Calculated properties

Calculations on the silver bismuth rhodium fluoride Ag20Bi3RhF32 (I-42m, no. 121) with r²SCAN yield a bulk modulus of 83 GPa.
Calculations on the vanadium carbide V2C (P-31m, no. 162) with r²SCAN yield a bulk modulus of 263 GPa.
Calculations on MgBe12C5N2 (P-3m1) with r²SCAN+rVV10 yield a bulk modulus of 203 GPa.
Calculations on the samarium silver antimonide Sm5Ag2Sb (I4/mcm, no. 140) with r²SCAN+rVV10 yield a bulk modulus of 59 GPa.
With r²SCAN, we obtain for Ba4Mg(CN2)4F2 (P21/c, no. 14) a bulk modulus of 68 GPa.
With r²SCAN, we obtain for the iridium platinum phosphide Ir3PtP2 (I41md, no. 109) a bulk modulus of 284 GPa.
With r²SCAN, we obtain for the Ti-Ni-Cu compound TiNi2Cu (I4/mmm, no. 139) a bulk modulus of 195 GPa.
Calculations on Mg4Zn2As2Te3 (P63/mmc, no. 194) with r²SCAN+rVV10 yield a bulk modulus of 60 GPa.
Calculations on the magnesium zinc beryllium telluride MgZnBeTe3 (P61, no. 169) with r²SCAN+rVV10 yield a bulk modulus of 48 GPa.
With r²SCAN, we obtain for the Li-Zr-Pt-In compound LiZrPtIn (F-43m, no. 216) a bulk modulus of 131 GPa.
Calculations on Al3SbTe2 (P3m1, no. 156) with r²SCAN+rVV10 yield a bulk modulus of 30 GPa.
Calculations on La4O4TeSe (P-3m1, no. 164) with r²SCAN yield a bulk modulus of 91 GPa.
Calculations on the barium ruthenium copper phosphide Ba2Ru2Cu4P5 (I4mm, no. 107) with r²SCAN yield a bulk modulus of 84 GPa.
With r²SCAN, we obtain for the Pt-Cu compound Pt8Cu (I4/mmm, no. 139) a bulk modulus of 262 GPa.
With r²SCAN, we obtain for Cu2MgGeSe4 (Pmn21) a bulk modulus of 62 GPa.
With r²SCAN, we obtain for Zr4Fe7Si (P-3m1) a bulk modulus of 142 GPa.
With r²SCAN, we obtain for Al17P18H3 (R3m, no. 160) a bulk modulus of 80 GPa.
With r²SCAN, we obtain for the Ni-Ir compound Ni3Ir (Pm-3m, no. 221) a bulk modulus of 238 GPa.
With r²SCAN, we obtain for Hf6Pd4Pt4Al3Sn3 (P-4m2, no. 115) a bulk modulus of 157 GPa.
With r²SCAN, we obtain for the calcium ruthenium oxide Ca9Ru2O9 (I4/mmm, no. 139) a bulk modulus of 124 GPa.
In experiments on V2O5 (Pmmn), the bulk modulus is 50 GPa. Calculations on V2O5 (P42/m) with r²SCAN+D4 yield a bulk modulus of 78 GPa.
With r²SCAN+rVV10, we obtain for SrYGaGeO6 (Pc, no. 7) a bulk modulus of 195 GPa.
Calculations on Sr2La2Sc2O7S (Cmmm) with r²SCAN yield a bulk modulus of 106 GPa.
Calculations on the zirconium indium carbide Zr6In2C (Fm-3m, no. 225) with r²SCAN yield a bulk modulus of 112 GPa.
Calculations on sulvanite-type Cu3VTe4 (P-43m, no. 215) with r²SCAN+rVV10 yield a bulk modulus of 37 GPa.
Calculations on InSi18As6 (P-31m, no. 162) with r²SCAN yield a bulk modulus of 37 GPa.
With r²SCAN, we obtain for the Rb-Ni-In compound Rb2Ni9In11 (R-3m, no. 166) a bulk modulus of 35 GPa.
Calculations on CsHf2Te3Se (P21/m, no. 11) with DFT-LDA yield a bulk modulus of 30 GPa.
Calculations on Hf3S4 (P63/m) with r²SCAN yield a bulk modulus of 81 GPa.
Calculations on the strontium silver telluride SrAgTe2 (P4/nmm, no. 129) with r²SCAN yield a bulk modulus of 38 GPa.
Calculations on the zirconium molybdenum oxide ZrMo3O8 (P3m1, no. 156) with r²SCAN yield a bulk modulus of 198 GPa.
With r²SCAN+rVV10, we obtain for CaMgMo6S8 (P-1) a bulk modulus of 77 GPa.